Calculated properties

Within ωB97X-D3(BJ), gaseous ZrPhCl3⁻ (doublet, anion of: trichloro(phenyl)zirconium) is found to have a Zr–C distance (center to ligand) of 2.251 Å, a Zr–Cl distance (center to ligand) of 2.431 Å, a minimum C-Zr-Cl angle of 99 °, a widest C–Zr–Cl angle of 119 °, a smallest Cl–Zr–Cl bond angle of 105 ° and a maximum Cl-Zr-Cl angle of 130 °.
gaseous ZrMe was studied in PBE0-D3(BJ) (remark: a ground state's spin is unsure), where its Zr-C bond length (central atom to ligand) equals 2.158 Å, its q_IAO of the central Zr equals 0.32 e and its central-atom Zr charge from Bader charge analysis equals 0.54 e.
Within PBE0-D3(BJ), gaseous Zr(iPr)4 is found to have a Zr-C bond length (central atom to ligand) of 2.233 Å, a q_IAO of the central Zr of 1.42 e and a central-atom Zr charge from Bader charge analysis of 2.14 e.
gaseous ZrEt4⁻ (doublet, anion of: tetraethylzirconium) was studied in ωB97X-D3(BJ), where its Zr–C distance (center to ligand) equals 2.308 Å, its smallest C–Zr–C bond angle equals 97 ° and its maximum C-Zr-C angle equals 132 °.
gaseous ZrMeF2 (name: difluoro(methyl)zirconium) was studied in ωB97X-D3(BJ), where its R_Zr–C equals 2.215 Å, its Zr–F distance (center to ligand) equals 1.916 Å, its angle subtended at Zr by C and F equals 116 ° and its θ(F–Zr–F) equals 124 °.
gaseous Zr(CH2Ph)Cl3 was studied in PBE0-D3(BJ), where its Zr-C bond length (central atom to ligand) equals 2.240 Å, its shortest Zr-Cl distance, centre to ligand equals 2.334 Å, its d_max(Zr-Cl), center to ligand equals 2.362 Å, its q_IAO of the central Zr equals 1.29 e and its central-atom Zr charge from Bader charge analysis equals 2.29 e.
gaseous Zr(nPr)(NMe2)3 was studied in PBE0-D3(BJ), where its Zr-C bond length (central atom to ligand) equals 2.272 Å, its Zr-N bond length (central atom to ligand) equals 2.036 Å, its q_IAO of the central Zr equals 1.35 e and its central-atom Zr charge from Bader charge analysis equals 2.32 e.
Within ωB97X-D3(BJ), gaseous Zr(tBu)Cl3 (name: (tert-butyl)trichlorozirconium) is found to have a Zr–C distance (center to ligand) of 2.160 Å, a Zr–Cl distance (center to ligand) of 2.337 Å, an angle subtended at Zr by C and Cl of 106 ° and a θ(Cl–Zr–Cl) of 113 °.
Within ωB97X-D3(BJ), gaseous Zr(vinyl)Cl3⁺ (doublet, cation of: trichloro(vinyl)zirconium) is found to have a Zr–C distance (center to ligand) of 2.381 Å, a Zr–Cl distance (center to ligand) of 2.276 Å, a minimum C-Zr-Cl angle of 103 °, a widest C–Zr–Cl angle of 105 °, a smallest Cl–Zr–Cl bond angle of 114 ° and a maximum Cl-Zr-Cl angle of 115 °.
gaseous ZrMe4⁻ (doublet, anion of: tetramethylzirconium) was studied in ωB97X-D3(BJ), where its Zr–C distance (center to ligand) equals 2.312 Å, its smallest C–Zr–C bond angle equals 99 ° and its maximum C-Zr-C angle equals 132 °.